Calculated properties

Compound; Symmetry; Case; Method; Remark; Result; lab value
Ge2NbSi2Ti3; #47; -; MACE-MPA-0 (machine-learned potential); -; minimum optical phonon frequency ω_min at the Γ point (imaginary modes negative) 35.59 cm-1; -
CuIn2Ni3; #187; -; PET-OMat-S (machine-learned potential); -; minimum optical phonon frequency ω_min at the Γ point (imaginary modes negative) -67.42 cm-1; -
C2ScTa; #166; +1.6% biaxial strain in (0001), no Poisson relaxation; PET-OMAD-S (machine-learned potential); -; minimum optical phonon frequency ω_min at the Γ point (imaginary modes negative) 178.1 cm-1; -
As2Nb3P2Ta; #8; -; PET-OMat-S (machine-learned potential); -; minimum optical phonon frequency ω_min at the Γ point (imaginary modes negative) 123.2 cm-1; -
CoCu; #194; -; PET-OMat-S (machine-learned potential); -; minimum optical phonon frequency ω_min at the Γ point (imaginary modes negative) 85.66 cm-1; -
germanium monosulfide; #160; ε_biax = -1% in the (0001) plane; DFT-LDA; -; minimum optical phonon frequency ω_min at the Γ point (imaginary modes negative) 102.2 cm-1; -
AsIn2P; #156; uniaxial strain ∥ [0001]: -1.5%; PET-OMat-S (machine-learned potential); -; minimum optical phonon frequency ω_min at the Γ point (imaginary modes negative) 44.06 cm-1; -
hexagonal GST-147; #164; ε_biax = -1.2% in the (0001) plane; rVV10; -; minimum optical phonon frequency ω_min at the Γ point (imaginary modes negative) 14.63 cm-1; -
As5K3O9; #157; -; DFT (PBEsol); -; "minimum optical phonon frequency ω_min at the Γ point (imaginary modes negative) 34.03 cm-1; one-third of the trace of the high-frequency dielectric tensor 3.064; direction-averaged n(0) 1.750; linear birefringence (e-ray index minus o-ray index) -0.223"; -
antiperovskite CInY3; -; +2.4% biaxial strain in (110), no Poisson relaxation; DFT (PBEsol); -; minimum optical phonon frequency ω_min at the Γ point (imaginary modes negative) 85.21 cm-1; -
Al4Cu2Ni3Ru; #156; -; PET-OMat-S (machine-learned potential); -; minimum optical phonon frequency ω_min at the Γ point (imaginary modes negative) 74.70 cm-1; -
Cd2S3SeZn2; #156; ε_biax = -3% in the (0001) plane; Stillinger-Weber (force field); -; minimum optical phonon frequency ω_min at the Γ point (imaginary modes negative) 56.31 cm-1; -
C2NbSi; #186; -; PET-OMat-S (machine-learned potential); -; minimum optical phonon frequency ω_min at the Γ point (imaginary modes negative) 66.31 cm-1; -
GeSi7; #146; -; GFN1-xTB (tight binding); -; minimum optical phonon frequency ω_min at the Γ point (imaginary modes negative) 114.9 cm-1; -
Al2As6Ga5P; #160; -; GFN1-xTB (tight binding); -; minimum optical phonon frequency ω_min at the Γ point (imaginary modes negative) 28.99 cm-1; -
VZn3; #221; -4.5% biaxial strain in (001), no Poisson relaxation; SevenNet-0 (machine-learned potential); -; minimum optical phonon frequency ω_min at the Γ point (imaginary modes negative) 151.0 cm-1; -
C3CrN3Ta5; #44; -; PET-OMat-S (machine-learned potential); -; minimum optical phonon frequency ω_min at the Γ point (imaginary modes negative) 88.76 cm-1; -
TiGe3O8; Immm; -; DFT (PBE); -; "minimum optical phonon frequency ω_min at the Γ point (imaginary modes negative) 91.94 cm-1; one-third of the trace of the high-frequency dielectric tensor 5.328"; -
MoSSe; -; atomically thin sheet, under an in-plane biaxial strain of +2%; PET-OMat-S (machine-learned potential); -; minimum optical phonon frequency ω_min at the Γ point (imaginary modes negative) 197.3 cm-1; -
Ag5AuSn2; #25; -; PET-OMat-S (machine-learned potential); -; minimum optical phonon frequency ω_min at the Γ point (imaginary modes negative) 34.37 cm-1; -
HfO4Sn; #65; -; PET-MAD-S 1.6 (machine-learned potential); -; minimum optical phonon frequency ω_min at the Γ point (imaginary modes negative) 119.6 cm-1; -
NaBiRu2O6; P4/mmm; -; MACE-MPA-0 (machine-learned potential); -; minimum optical phonon frequency ω_min at the Γ point (imaginary modes negative) -135.7 cm-1; -
Ca4In2Mn2O11; P4/mmm; -; PET-OMat-S (machine-learned potential); not the ground state; minimum optical phonon frequency ω_min at the Γ point (imaginary modes negative) -239.5 cm-1; -
2H-aluminum nitride; -; ε_biax = +2% in the (0001) plane; r2SCAN meta-GGA; -; "minimum optical phonon frequency ω_min at the Γ point (imaginary modes negative) 255.9 cm-1; one-third of the trace of the high-frequency dielectric tensor 4.250"; unstrained AlN (P63mc): electronic permittivity 4.6